* polar o-phase of Hf0.5Zr0.5O2 (Pca2₁), (101) film, +1% biaxial strain, Hf16Zr16O64 SQS cell, homogeneous polarization switching with polar and spacer layers interchanged: DFT-PBEsol (remark: not checked against measurements; another path to the same state is lower) polarization switching barrier 81.0 meV per formula unit